Computed values

PBEsol predicts that BeZnGe<sub>2</sub>As<sub>4</sub> (#121) (remark: without LO-TO splitting) has a highest-frequency Γ mode without LO–TO splitting of 530 cm-1. r2SCAN gives Ba<sub>2</sub>YAg<sub>5</sub>S<sub>6</sub> (#12) (+0.5% biaxial strain in the (010) plane) (remark: without LO-TO splitting) a highest-frequency Γ mode without LO–TO splitting of 321 cm-1. PET-MAD-S 1.6 (machine-learned potential) predicts that Sc<sub>2</sub>GaC (#160) (remark: without LO-TO splitting) has a highest-frequency Γ mode without LO–TO splitting of 540 cm-1. PET-OMAD-S (machine-learned potential) gives InAl<sub>2</sub>NAs<sub>2</sub> (#71) (remark: without LO-TO splitting) a highest-frequency Γ mode without LO–TO splitting of 363 cm-1. PBEsol predicts that YAg<sub>5</sub> (#216) (remark: without LO-TO splitting) has a highest-frequency Γ mode without LO–TO splitting of 267 cm-1. HSE06 predicts that MgCdTeS (#6) (+5.4% shear strain between [001] and [010]) (remark: without LO-TO splitting) has a highest-frequency Γ mode without LO–TO splitting of 331 cm-1. PET-OMAD-S (machine-learned potential) predicts that Nb<sub>2</sub>Mo<sub>3</sub> (#166) (at 6 GPa) (remark: without LO-TO splitting) has a highest-frequency Γ mode without LO–TO splitting of 248 cm-1. r2SCAN gives ordered InP<sub>0.75</sub>As<sub>0.25</sub> (#156) (+1.6% uniaxial strain along [0001]) (remark: without LO-TO splitting) a highest-frequency Γ mode without LO–TO splitting of 325 cm-1.